Simulation summary

goethite (ferric oxyhydroxide), (100) slab, outermost layer O, subsurface H, from the bulk band edges by r2SCAN+U => electron affinity χ 4.46 eV
ScPSe2S2 in P-1, (010) surface, ending in Se over S, from the bulk band edges by r2SCAN+rVV10 => electron affinity χ 4.90 eV
cubic Mg3HgS4 (100) surface in P-43m, outermost layer Mg (out of MgHg), subsurface 2 S, from the bulk band edges by DFT-HSE06 => electron affinity χ 3.04 eV
tetragonal Mg2HgZnS4 (001) surface in I-42m, outermost layer half a layer of HgZn, subsurface 2 S, from the bulk band edges by DFT-r2SCAN => electron affinity χ 4.37 eV
LaFe3(BO3)4 in R32, (10-11) surface, ending in O over O and Fe, from the bulk band edges by DFT-HSE06 => electron affinity χ 4.39 eV
triclinic ZnVO3 (010) surface in P-1, outermost layer O, subsurface VO, from the bulk band edges by DFT-r2SCAN => electron affinity χ 4.63 eV
monoclinic NaH2AsO4·H2O (100) surface in P21/m, outermost layer half a layer of Na, subsurface 2 O, from the bulk band edges by r2SCAN+rVV10 => electron affinity χ 1.95 eV
triclinic K2U3O8(IO3)4 (011) surface in P-1, outermost layer K, subsurface O, from the bulk band edges by DFT-r2SCAN => electron affinity χ 3.17 eV
tetragonal Gd2NiO4 (103) surface in I4/mmm, outermost layer half a layer of O, subsurface O and Gd, from the bulk band edges by DFT-HSE06 => electron affinity χ 2.35 eV
cubic ScRhZn4 (110) surface in F-43m, outermost layer ScRhZn2, subsurface 2 Zn, from the bulk band edges by DFT-r2SCAN => electron affinity χ 3.24 eV
Tutton's salt Cs2Mn(SO4)2·6H2O (10-2) surface, outermost layer H, subsurface H and H, from the bulk band edges by DFT-HSE06 => electron affinity χ 0.47 eV
hexagonal BABF (10-12) surface in P-62c, outermost layer F (out of OF), subsurface O (out of OF) and F, from the bulk band edges by DFT-HSE06 => electron affinity χ 0.51 eV
monoclinic titanium triselenide (10-1) surface in P21/m, outermost layer Se, subsurface 2 Se, from the bulk band edges by r2SCAN+rVV10 => electron affinity χ 4.70 eV
Cd4TeSe3 in P-43m, (210) surface, ending in Se (out of TeSe) over Cd, half a plane of Se and Cd, from the bulk band edges by DFT-HSE06 => electron affinity χ 5.27 eV
cubic Ba2MnTeO6 (110) surface in Fm-3m, outermost layer 2 O, subsurface Ba2MnTeO2, from the bulk band edges by DFT-HSE06 => electron affinity χ 3.44 eV
NiInGaF6 in P312, (11-20) surface, ending in F over F and F, from the bulk band edges by r2SCAN+U => electron affinity χ 3.17 eV